Within revPBE, MoBi2O6 (space group No. 14) (remark: it relaxed far from the starting structure) is found to have an electronic dielectric constant of 4.29.
LiMnPO4 (space group Pnma) was studied in PBE, where its electronic dielectric constant equals 3.27.